Simulation summary

Crystal  Space group  System  Method  Result
AsSbSTe2  R3m, No. 160  P on the S site, sublattice concentration 1/7  DFT (PBEsol)  calculated gap between filled and empty levels 0.000 eV
YSc2InN4  I-4m2, No. 119  (100) slab, 4.6 Å thick layer  DFT (PBE)  ionization potential 3.56 eV